Simulation summary

Na2BiSbO6 (space group R3) by MACE-MPA-0 (machine-learned potential) → formation energy -1.56 eV/atom
YNb (space group Cm) by DFT (PBE) → formation energy 0.30 eV/atom
AgAl5Se8 (space group F-43m) by RPBE → formation energy -0.77 eV/atom
YZnIn (space group Imma, #74) by PET-OMat-S (machine-learned potential) → formation energy -0.38 eV/atom
BiSb (space group R3m, #160) by DFT-LDA → formation energy -0.01 eV/atom
Ti3TaNb4Ru8 (space group P4mm, #99) by r2SCAN meta-GGA → formation energy -0.49 eV/atom
Ga4TeSe2S (space group P3m1), P3m1 order with 25% unlike pairs by DFT-LDA (remark: doubtful: it includes the strain energy of another functional's geometry) → formation energy -0.53 eV/atom
ordered Hf0.5Zr0.5O2 (space group P-4m2, #115) by BLYP → formation energy -3.61 eV/atom
W2MoO9 (space group Cmmm) by DFT (PBE) → formation energy -2.05 eV/atom
WRe2S6, sheet by DFT (PBE) (remark: doubtful: it includes the strain energy of another functional's geometry) → formation energy -0.43 eV/atom
MnZr2Al (space group Fm-3m) by PET-OMat-S (machine-learned potential) → formation energy -0.20 eV/atom
ordered In0.5Ga0.5Se (space group I4cm, #108) by r2SCAN+rVV10 (remark: doubtful: it includes the strain energy of another functional's geometry) → formation energy -0.62 eV/atom
ZrSb2 (space group Fddd, #70) by rSCAN (remark: doubtful: it includes the strain energy of another functional's geometry) → formation energy -0.44 eV/atom
Sn2Si3CGe4 (space group R3m) by rev-vdW-DF2 (remark: doubtful: it includes the strain energy of another functional's geometry) → formation energy 0.40 eV/atom
alpha-quartz GeO2 (space group P3_121, #152) by r2SCAN+rVV10 (remark: doubtful: it includes the strain energy of another functional's geometry) → formation energy -1.83 eV/atom [experimental value: formation enthalpy = -551 kJ/mol, or -1.904 eV/atom (hexagonal, 298 K)]
Pt4S3Se5 (space group P3m1) by rev-vdW-DF2 → formation energy -0.40 eV/atom
NbWCo4 (space group F-43m) by DFT (PBEsol) → formation energy -0.10 eV/atom
Co2Pt2GeSi3 (space group Pm) by DFT (PBE) (remark: doubtful: it includes the strain energy of another functional's geometry) → formation energy -0.53 eV/atom
CaCuSnO4 (space group I4mm) by DFT (PBEsol) → formation energy -1.64 eV/atom
InAlPSb (space group P3m1) by r2SCAN meta-GGA → formation energy -0.26 eV/atom
HfWN2 (space group P-6m2, #187) by DFT-LDA → formation energy -1.46 eV/atom
ZnSn3Te4 (space group Pm-3m, #221) by SevenNet-0 (machine-learned potential) → formation energy -0.25 eV/atom
TiSiO4 (space group Pmma) by TPSS (remark: doubtful: it includes the strain energy of another functional's geometry) → formation energy -2.91 eV/atom
Sc2AlAs3 (space group P-6m2, #187) by DFT (PBE) (remark: doubtful: it includes the strain energy of another functional's geometry) → formation energy -0.85 eV/atom
BaSr2Ti3O9 (space group P4/mmm, #123) by DFT (PBE) (remark: doubtful: it includes the strain energy of another functional's geometry) → formation energy -3.11 eV/atom
WRu3O8 (space group Cmmm) by r2SCAN meta-GGA (remark: doubtful: it includes the strain energy of another functional's geometry) → formation energy -1.50 eV/atom
cubic HfO2 by DFT (PBEsol) (remark: doubtful: it includes the strain energy of another functional's geometry) → formation energy -3.60 eV/atom [experimental value: HfO2 (monoclinic, P21/c): formation enthalpy = -1144.7 kJ/mol (298 K)]
MoTiC2 (space group P3m1, #156) by r2SCAN meta-GGA → formation energy -0.20 eV/atom
TiMoSe2Te2 (space group Pm, #6) by r2SCAN+rVV10 (remark: doubtful: it includes the strain energy of another functional's geometry) → formation energy -0.63 eV/atom
WSiC2 (space group P3m1, #156), 12% unlike-species pairs, P3m1 ordering by PET-OMat-S (machine-learned potential) → formation energy 0.17 eV/atom
alpha-ZrSi by DFT (PBEsol) → formation energy -1.03 eV/atom [experimental value: formation enthalpy = -35 kcal/mol (B27 orthorhombic)]
KAgPbN2 (space group P-4m2, #115) by DFT (PBE) → formation energy 0.86 eV/atom